Computed values

r²SCAN predicts that InAlP2 (001) covered by YGa2 has an interface energy of 0.02 J/m^2. r2SCAN+rVV10 with HSE06 band edges predicts that P-3m1 SiTe2 (0001)/R-3c AlF3 (10-11) (remark: this method failed a lab check: a barrier's change between two metals on one substrate) has an n-type SBH of 1.79 eV and a p-type SBH of 8.95 eV. r2SCAN+rVV10 with HSE06 band edges predicts that P2_1/c Sr2B2O5 (001) on F-43m SiC (110) has a barrier height for holes going from Sr2B2O5 to SiC of -3.08 eV and a barrier height for electrons going from SiC to Sr2B2O5 of 0.86 eV. r2SCAN+rVV10 gives I-42d MgGeAs2 (001) on I-42d CdSnAs2 (100) (remark: not checked against measurements) a barrier height for holes going from MgGeAs2 to CdSnAs2 of -0.20 eV and a barrier height for electrons going from CdSnAs2 to MgGeAs2 of 1.01 eV.